DFT results

Sn4Si7Ge (Cm); PBE+D3(BJ) (remark: doubtful: the gap is so narrow that the bands may be crossed or inverted); theoretical bandgap 0.1 eV